Simulation summary

r²SCAN predicts that a Ga atom (neighbours O at 1.84, 1.87 and 1.96 Å; nearest metal Ga at 3.03 Å; 1.75 Å from the defect) with the most spin in its sphere at an O vacancy (charge +1; the missing O was bonded to 2 Ga and 1 Zn; nearest metals Ga at 1.8 Å, Zn at 2.1 Å, Ga at 2.7 Å, Zn at 3.1 Å and Zn at 3.6 Å) in low-density non-crystalline InGaZnO4 (mass density 5.24 g/cm³) (remark: not checked against measurements; a learned potential made the glass; this method's Ga and In couplings were 30 to 70% too small in two measured radicals; the isotropic part lacks core polarization; this form is never the stable one in HSE06) has an isotropic ⁶⁹Ga hyperfine coupling of 2705 MHz, a principal ⁶⁹Ga hyperfine value (smallest in size) of 2629 MHz, a principal ⁶⁹Ga hyperfine value (middle in size) of 2630 MHz and a principal ⁶⁹Ga hyperfine value (largest in size) of 2856 MHz.

LAK on r²SCAN geometries gives a Ga atom (neighbours O at 1.82, 1.85, 1.90, 1.92 and 2.25 Å; nearest metal Ga at 2.82 Å; 4.59 Å from the defect) at an O vacancy (charge +1; the missing O was bonded to 3 Ga; nearest metals Ga at 1.9 Å, Ga at 2.2 Å, Ga at 2.6 Å, Ga at 2.7 Å and Ga at 2.9 Å) in Ga2O3 (amorphous) (remark: not checked against measurements; a learned potential made the glass; the isotropic part lacks core polarization; this form is never the stable one in HSE06) an isotropic ⁶⁹Ga hyperfine coupling of 123 MHz, a principal ⁶⁹Ga hyperfine value (smallest in size) of 118 MHz, a principal ⁶⁹Ga hyperfine value (middle in size) of 119 MHz and a principal ⁶⁹Ga hyperfine value (largest in size) of 132 MHz.